Simulation summary

| Formula | Case | Functional | Remark | Reaction energy of the ligand's uptake [eV] |
|---|---|---|---|---|
| β-ZrF4(100) with one extra ZrF4 unit | reaction Zr(CF3COO)3* + F* + CF3COOH(g) → Zr(CF3COO)4* + HF(g) at the added Zr atom (originally bonded to 6 F), 1.54 nm² cell | rev-vdW-DF2//r²SCAN+rVV10 | not checked against measurements; a state may be metastable | 0.27 |
| alpha-AlF3 (01-12) slab with one surplus AlF3 formula unit on the surface | reaction Al* + PEt3(g) → Al(PEt3)* at the added Al atom (originally bonded to 5 F), 1.92 nm² cell | r²SCAN+rVV10 | not checked against measurements; a state may be metastable | -1.19 |
| LaCl3(10-10) | reaction La(CF3COO)* + Cl* + CF3COOH(g) → La(CF3COO)2* + HCl(g) at a top La atom (originally bonded to 8 Cl), 1.96 nm² cell | RPBE//r²SCAN+rVV10 | not checked against measurements | 0.33 |
| GaN(0001) with three F for every four top Ga atoms | reaction GaBr* + F* + HBr(g) → GaBr2* + HF(g) at a top Ga atom (originally bonded to 3 N and 3 F), 1.40 nm² cell | HSE06-D3(BJ)//r²SCAN+rVV10 | not checked against measurements; a state may be metastable; the polar slab has an unscreened field | -0.82 |
| fluorinated monoclinic ZrO2(-111) surface at a F coverage of 18.0 nm⁻² | reaction Zr(C2H5)2* + F* + Zn(C2H5)2(g) → Zr(C2H5)3* + ZnF(C2H5)(g) at a top Zr atom (originally bonded to 6 F; already out on the surface, 6.4 Å from its lattice site), in a rebuilt form of the surface, 1.33 nm² cell | r²SCAN+rVV10 | not checked against measurements; the last uptake includes an O atom's return to its site; the surface has many rebuilt forms, and lower ones may exist; the surface is metastable, as it has a lower form | 1.29 |
| HfF4(-111) | reaction Hf(C2H5)2* + F* + Zn(C2H5)2(g) → Hf(C2H5)3* + ZnF(C2H5)(g) at a top Hf atom (originally bonded to 6 F), 1.78 nm² cell | r²SCAN+rVV10 | not checked against measurements | 1.88 |
| fluorinated (110) face of rutile-phase SnO2 carrying 9.3 fluorine atoms per square nanometer | reaction Sn(OCH3)3* + F* + CH3OH(g) → Sn(OCH3)4* + HF(g) at a top Sn atom (originally bonded to 5 O and 1 F), 1.29 nm² cell | rev-vdW-DF2//r²SCAN+rVV10 | not checked against measurements; a state may be metastable; sensitive to the slab's thickness | 0.16 |